DFT results

compound	space group	method	remark	result
Pd5Se2	C2/c	RPBE	+4.18 eV on another face	OOH adsorption energy (RPBE) 4.51 eV
TiIn2O3	Pnma	r2SCAN	-	magnetization M 0.00 μB/atom
V16Ta5S40	Pm	r2SCAN	-	shear modulus G 29 GPa; elastic modulus 70 GPa
Ru2CaGe2	Fddd	r2SCAN	-	ΔE_f -0.52 eV per atom
BaHfSe3	Pnma	r2SCAN+rVV10	-	volumetric mass density 6.64 g/cc; formation energy ΔE_cp relative to the most competing phases 28 meV atom⁻¹; E_coh 5.32 eV per atom
Cd2ScIn5O10F2	I212121	HSE06	-	calculated bandgap 2.56 eV
α-gallia	R-3c	HSE06 (on a learned potential's structures, which DFT didn't relax again where its forces were small, with any size correction from that potential's own relaxations, and in HSE06's lattice)	-	HSE06-calculated migration energy E_m of Cu_i along the easiest route 1.37 eV
PbZn7Ge8As16	P1	HSE06	-	average volume per atom 23.6 Å³/atom